First-principles data

When BaAu2SiSe4 (space group I222) is calculated with r2SCAN+rVV10, the bulk modulus K is 35 GPa. When an O interstitial (O_i) in BaSr11Fe8O24 (space group Cm) is calculated with r2SCAN+U, the effective volume of one added oxygen atom is 0.0 Å³, the change in total magnetic moment of the cell on adding one O atom is 0.99 Bohr magnetons and the unsigned volume change induced by one extra oxygen atom is 0.0 Å³. When a (0001)-oriented surface of Zr3Sn2N2 (space group R-3m) (slab: large) is calculated with r²SCAN, the hydrogen adsorption energy calculated with the r²SCAN functional is 0.01 eV. We ran r²SCAN on NaHf2N3 (space group Fddd) and found that its bulk modulus K is 183 GPa.